Compound	System	Theory	Remark	Band velocity relative to the undoped band's (corrected for the array's band folding, at the Fermi surface)	Spectral weight kept by the unfolded band (at the Fermi surface) [%]	Share of the band on B (at the Fermi surface) [%]	Share of the band on the replaced atom before doping (at the Fermi surface) [%]
B-substituted 4H-SiC (P63mc, dopant concentration 7.6×10²⁰ cm⁻³, 1.56% of Si positions)	neutral dopants periodically arranged on hexagonal sites (4 C neighbors, symmetry 3m), undoped lattice constants from r2SCAN, SOC omitted	HSE06 on r2SCAN geometries	not checked against measurements; another form is close in energy, and other methods may prefer it	1.04	88	1.5	0.4